DFT results

We ran DFT (LDA) on the hafnium nickel germanide Hf5Ni4Ge [P4/mmm] (remark: doubtful: it includes the strain energy of another functional's geometry) and found that its ΔE_f is -0.44 eV atom⁻¹.
We ran DFT-PBEsol on the indium copper antimonide InCu2Sb [P21/m] and found that its ΔE_f is 0.03 eV atom⁻¹.
When plutonium(III) oxysulfide (Pu2O2S) [P-3m1] is calculated with MACE-MPA-0 (machine-learned potential), the ΔE_f is -2.94 eV atom⁻¹.
We ran WC on ordered FeAl1.5Ga0.5 [C2] and found that its ΔE_f is -0.27 eV atom⁻¹.
When C6Cl2As2S4 [P21/c] is calculated with DFT (LDA) (remark: doubtful: it includes the strain energy of another functional's geometry), the ΔE_f is 0.17 eV atom⁻¹.
We ran DFT (r2SCAN) on ordered CaZn3Si0.5Ge0.5 [Amm2] and found that its ΔE_f is -0.37 eV atom⁻¹.
When CsAgCdSe2 [I-4m2] is calculated with BLYP, the ΔE_f is -0.84 eV atom⁻¹.
We ran hybrid DFT (HSE06) on ordered In0.2Ga0.8P0.8Sb0.2 [Imm2] and found that its ΔE_f is -0.37 eV atom⁻¹.
We ran SevenNet-0 (machine-learned potential) on the strontium calcium arsenide SrCa2As2 [P-3m1] and found that its ΔE_f is -1.17 eV atom⁻¹.
We ran DFT-PBEsol on the cesium mercury tin sulfide Cs2HgSnS4 [C2] and found that its ΔE_f is -0.77 eV atom⁻¹.
We ran r2SCAN+D3(BJ)-ATM on Al3NbO7 [Pnma] and found that its ΔE_f is -2.90 eV atom⁻¹.
When the Ag-In compound AgIn5 [I4/mcm] is calculated with DFT (LDA) (remark: doubtful: it includes the strain energy of another functional's geometry), the ΔE_f is 0.01 eV atom⁻¹.